DFT results

compound	space group	case	theory	remark	result
bare Pt(111) substrate	-	ordered monolayer of the phosphonic acid C12H11O3P (R-PO(OH)2 → RPO3H* + ½ H2, R = biphenyl-4-yl), 2-molecule cell, 4.28 molecules/nm²	optB88-vdW on rev-vdW-DF2 geometries	this kind of calculation missed its lab check; such changes were mostly too negative; noisy by about 0.05 eV	work function difference (coated minus uncoated) -2.05 eV
the reaction CH3OH* → CH2OH* + H* on Ru(10-15) precovered with 1.2 chd per nm²	-	1.69 nm² cell, chd: 1,3-cyclohexadiene	rev-vdW-DF2	this method missed its lab check on clean surfaces' barriers	activation energy from the adsorbed reactant 0.49 eV; transition-state energy relative to the separately adsorbed products 0.79 eV
a-InGaZnO (In:Ga:Zn = 1:1:2)	-	O atom (bonded to 2 In and 2 Zn; 3.13 Å from the defect) at an O vacancy (charge 0; the missing O was bonded to 1 Ga and 3 Zn; nearest metals Ga at 1.4 Å, Zn at 1.7 Å, Zn at 1.7 Å, Zn at 2.3 Å and Zn at 3.3 Å)	r²SCAN	such values missed their lab check; a learned potential made the glass	C_Q(¹⁷O) 1.74 MHz; η (EFG) 0.64
C-type (bixbyite) In2O3(111) without adsorbates	-	Si atom (in Cl2HSi; bonded to H and 2 Cl, and to O of the surface) of reacted SiHCl3 (split into Cl2HSi (on O) and Cl (on In)), θ = 0.56 nm⁻²	r2SCAN ΔSCF on r2SCAN+rVV10 geometries	its lab check passed, but had no case like this; other products may be lower	BE(Si 2p3/2) relative to E_vac of the surface prior to adsorption (single-line experimental calibration) 108.27 eV
Mo substituting for W at the coincidence interface of tetragonal WSi2(110) with Ti-terminated TiN(111)	-	one solute atom per 0.71 nm², matched at 4:9 surface cells, rotated by 0.2°, TiN strained by 1.2% and 0.4%	RPBE	the same calculation in r2SCAN missed its lab check; an idealized interface, with no sites tried inside the TiN; the conductor would break within itself first	solute-induced change in the work of separation per solute atom in the Rice-Wang model, solute on the WSi2 side after fracture (negative = embrittling) -0.10 eV
an extra Ru atom in amorphous Ta4N5	-	relaxed from the largest voids, mean over sites	PBEsol on r2SCAN geometries	the same calculation in r2SCAN missed its lab check; a learned potential made the glass; an estimate, as the glass settled further at some sites; the glass settled further at some sites; single hops understate the barrier to diffusion	transition-state solution energy for the easiest hop, relative to bulk ruthenium 1.86 eV
HfZrO4	Pc	vacancy of O next to interstitial H, on the O site with 2 Hf + 1 Zr neighbours at a mean 2.11 Å, net spin 0 μB at charge +3 and 1 μB at charge +2	r²SCAN	one charge is never the lowest (negative U); the pair isn't bound at some charges; the host also self-traps holes; such barriers missed their lab check, and real ones can be far lower	classical hole capture barrier at charge +2 from the configuration coordinate diagram 0.85 eV; Marcus-theory energy barrier to hole capture, initial charge +2 0.75 eV
Pt solute atom at the [001] symmetric tilt Σ5 (210) grain boundary in face-centred cubic Rh	-	1 solute atom per 0.81 nm²	PBEsol	the same calculation in r2SCAN missed its lab check	E_seg at the most favorable segregation site, relative to a substitutional site in bulk Rh (negative if bound) -0.28 eV
bare m-ZrO2(-111) surface	-	ordered monolayer of the thiol C11H25NS (R-SH → RS* + H*, R = 11-aminoundecyl, H* on a surface anion), 2-molecule cell, 4.51 molecules/nm²	rev-vdW-DF2	not checked against measurements; protons moved, so the layer isn't quite the equation's product	reaction energy per molecule relative to the uncoated surface and gas-phase molecules (negative = favorable) -2.06 eV; area-normalized reaction energy with respect to the uncoated substrate and the vapor (negative values favorable) -9.3 eV/nm²
clean GaAs(001)-β2(2×4)	-	reaction Sb(CH3)3(g) → Sb(CH3)2* + CH3* (dissociative adsorption) at the two atoms of one dimer (bare As and bare As), the dimer is a top one, 2.55 nm² cell	RPBE//r2SCAN+rVV10	r2SCAN+rVV10 missed its lab check on barriers; a higher saddle may lie on the way; the adsorbed state is at another site	activation energy from the adsorbed state 2.86 eV
aminated monoclinic HfO2(001), with 3.8 bridging NH2 and 3.8 bridging OH per nm²	-	F atom (bonded to 2 Hf of the surface) of reacted MoF6 (split into F5Mo (on O) and F (on Hf)), coverage 0.95 per nm²	r2SCAN on r2SCAN+rVV10 geometries	the surface is metastable, as it has a lower form; other products may be lower	Bader charge on F in the ground state -0.78 e; final-state partial charge on F from Bader analysis, including the charge of the core hole -0.02 e; Bader electron gain ΔN of the adsorbate in response to core ionization (overestimates the transferred charge) 0.10
diamond cubic elemental silicon	Fd-3m, cubic	interstitial Si, μ_tot(q = +2) = 0 μB, μ_tot(q = +1) = 1 μB	DD-r2SCAN	one charge is never the lowest (negative U); such values missed their lab check	E_abs for electron photoemission to the conduction band from q = +1 (vertical) 0.93 eV; photon energy of vertical emission on hole capture at charge +1, if radiative 0.22 eV
trinickel silicide	Pm-3m, cubic	Na diffusing by the vacancy mechanism, at a Ni lattice site with a paired Ni vacancy, rich limits bounded by the pure elements or by spontaneously forming vacancies, no competing compounds included	RPBE on r2SCAN geometries	the same calculation in r2SCAN missed its lab check; an upper bound; diffusion in real samples may be far faster	Ni-rich activation energy for diffusion via equilibrium vacancies 2.09 eV; Si-rich activation energy for diffusion via equilibrium vacancies 1.53 eV
α-aluminium oxide	R-3c, rhombohedral	C-Y pair (C_O–Y_Al), charge +1, spin 1/2, about C1 symmetry, nucleus: Al with 6 O at 1.84 to 1.97 Å, 2.88 Å from the atom with the most spin	HSE06	a lower, rearranged state exists; the isotropic part lacks core polarization	²⁷Al Fermi contact coupling A_iso 18.9 MHz; ²⁷Al dipolar hyperfine coupling b (A_∥ = a_iso + 2b) 1.76 MHz
calcium and tin co-doped AlN, hexagonal BN-like polymorph with planarity enforced, 4.17% and 4.17% of cation sites respectively	-	zero pressure, one Al44Ca2Sn2N48 SQS	r²SCAN	not checked against measurements	energy relative to the wurtzite phase 242.8 meV per formula unit
the reaction C2H5* → CH3CH* + H* on Al/Cu-terminated θ-CuAl2(101)	-	-	RPBE//rev-vdW-DF2	not checked against measurements	Δ_rE for separately adsorbed species 0.70 eV